First-principles data

formula  space group  system  method  density of states N(E) averaged over approximately EF ± 0.4 eV [states/eV per atom]
AgGaAl5  P4/mmm  neutral Al interstitial, 28-atom cell  r2SCAN  0.339